{"formula": "low-density amorphous InGaZnO₄ (5.24 g/cm³)", "case": "O atom (bonded to 1 In and 2 Ga; 2.78 Å from the defect) at an O vacancy holding one H (charge -1; as H on metal; the missing O was bonded to 2 In and 1 Ga; nearest metals Ga at 1.8 Å, In at 2.2 Å, In at 2.5 Å, Ga at 3.2 Å and In at 3.5 Å)", "xc": "DFT (r2SCAN)", "remark": "such values missed their lab check; a learned potential made the glass; metals trap two of the electrons, and in HSE06 such forms are almost never as stable as charge +1; includes a lasting rearrangement of the glass", "oxygen-17 quadrupolar coupling C_Q [MHz]": 4.80, "asymmetry ηQ of the quadrupole coupling tensor": 0.79}